DFT results

Within rev-vdW-DF2, the dissociation of Mo(NH2)(PF3)5* into Mo(NH2)(PF3)4* and PF3* on Mo/N-terminated β-Mo2N(001) is found to have a d(Mo–P) at the transition state for the bond being cleaved of 2.96 Å, a ν_imag of the transition state (magnitude, slab frozen) of 122 cm⁻¹, a net atomic Bader charges summed over the adsorbate in the transition state of -0.99 e and a ZPVE correction to the forward barrier height of -0.04 eV.